crystal	system	method	p-projected spin magnetization within the atom's PAW sphere [electrons]
baddeleyite-type HfO2	Os-on-Hf substitution (Os_Hf), charge +3, spin 1/2, about C1 symmetry, nucleus: O with 1 Os at 1.94 Å and 3 Hf at 2.27 to 2.43 Å, 1.94 Å from the atom with the most spin	HSE06	0.058